Computed values

| Formula | Space group | Case | Theory | Remark | Result | lab value |
|---|---|---|---|---|---|---|
| La2Ru2Zn | Immm, #71 | - | PBEsol+DMFT | - | largest lasting moment of a d shell in the paramagnet 0.171 μB; largest instantaneous moment of a d shell 1.492 μB; mass enhancement of the quasiparticles 1.214 | - |
| GeNi2Si | P21/m, #11 | (001) facet, 5.7 Å thick layer | r2SCAN | - | surface energy 1.50 J/m2 | - |
| Al5Mo | R-3c, #167 | substitutional Bi impurity at the Al site (next to 10 Al and 2 Mo), with 2.5% bismuth | HSE06 | - | density of states within about 0.4 eV of the Fermi level 0.256 states/eV per atom | - |
| AsBr6Fr2Na | Fm-3m, #225 | - | HSE06 | - | calculated widest gap near the Fermi level 3.297 eV; calculated gap between filled and empty levels 3.297 eV | - |
| CO5Sc5 | C2/m, #12 | (100) facet, 9.4 Å thick layer | r2SCAN | - | surface energy 2.59 J/m2 | - |
| rock-salt TaC | Fm-3m | Ge substituting for C, 1 in 27 | r2SCAN+D3(BJ)-ATM | doubtful: it includes the strain energy of another functional's geometry | substitution energy 4.37 eV | - |
| SrPtAs | P-6m2 | (11-20) surface, 8.5 Å film | HSE06 | doubtful: it includes the strain energy of another functional's geometry | surface energy 0.96 J/m2 | - |
| AgPt2S4 | I41/amd, #141 | substitutional Br impurity at the S site, 1 of 16 replaced | r2SCAN | - | lattice constant a 7.262 Å; lattice constant c 10.44 Å; mean distance from the doped site to its 4 nearest neighbours 2.817 Å; change in volume per atom 1.554 % | - |
| Al5Ti2 | P-1, #2 | neutral Al-on-Ti antisite defect, 28-atom simulation cell, Al-rich chemical potentials | PET-OMat-S (machine-learned potential) | - | formation energy -0.47 eV | - |
| MoNiP | P-62m, #189 | - | LDA | - | calculated band gap 0.00 eV | band gap 0 eV (Fe2P type, a metal, no gap) |
| HfSe8Zr3 | R-3m, #166 | - | rev-vdW-DF2 | - | shear modulus (Hill average) 15.85 GPa; Young's modulus (Hill average) 40.88 GPa; elastic constant C11 109.3 GPa; elastic constant C12 23.24 GPa; elastic constant C13 9.46 GPa; elastic constant C33 35.17 GPa | - |
| Hf3S5Se3Ti | - | neutral missing Se atom (site 1 of 3) in a sheet, 36-atom supercell | HSE06 | doubtful | calculated widest gap near the Fermi level 0.807 eV; calculated gap between filled and empty levels 0.807 eV; net spin moment of the cell 2 μB | - |
| RbAgI2 | I-4m2 | (100) surface, 6.7 Å film | r2SCAN | doubtful: the cell's symmetry or starting geometry may have kept it from a lower structure | surface energy 0.26 J/m2 | - |
| chalcopyrite silver aluminum ditelluride | - | substitutional vanadium impurity at the Al site, 1 of 8 replaced | HSE06 | - | calculated widest gap near the Fermi level 1.648 eV; calculated gap between filled and empty levels 1.648 eV; net spin moment of the cell 2 μB; largest spin moment on one atom 2.123 μB | undoped AgAlTe2 (chalcopyrite, I-42d): band gap 2.35 eV |
| Mg2RuPt9 | P4/mmm | - | HSE06 | - | density of states within about 0.4 eV of the Fermi level 0.624 states/eV per atom | - |
| Pb2STe | C2/m, #12 | (001) facet, 7.2 Å thick layer | PBEsol | - | work function 3.98 eV | - |
| PtRhScY | P4mm, #99 | (110) facet, 7.0 Å thick layer | r2SCAN+SOC | - | work function 3.68 eV | - |
| CuIr2Pd | F222, #22 | - | PET-OMat-S (machine-learned potential) | - | volume 14.0 Å³/atom | - |
| LiTe2Ti | P-3m1, #164 | (11-20) facet, 9.7 Å thick layer | BEEF-vdW | - | density of states within about 0.2 eV of the Fermi level 0.408 states/eV per atom; spin polarisation near the Fermi level 59.20 %; largest spin moment on one atom 0.882 μB | - |
| CaMgO6Ru2 | P312, #149 | - | HSE06 | not the ground state; doubtful | formation energy -1.71 eV/atom | - |
| L12 TaRh3 | Pm-3m | (111) surface, 17.8 Å film | PBEsol | - | density of states within about 0.2 eV of the Fermi level 0.729 states/eV per atom | - |
| platinum dinitride | Pa-3, #205 | substitutional Ru impurity at the Pt site, 1 of 8 replaced | SCAN | doubtful: the moment doesn't fit the electron count, so bands are partly filled on this k-mesh | net spin moment of the cell 1.625 μB; largest spin moment on one atom 0.977 μB | - |
| Na3BrI2 | Immm | - | HSE06 | - | lattice constant a 4.464 Å; lattice constant b 6.351 Å; lattice constant c 13.45 Å; density 3.509 g/cm³; mean distance to the nearest neighbour 3.106 Å; shortest distance between two atoms 3.038 Å | - |
| CuNiZr4 | I422, #97 | (100) facet, 9.8 Å thick layer | PBEsol | - | work function 3.23 eV | - |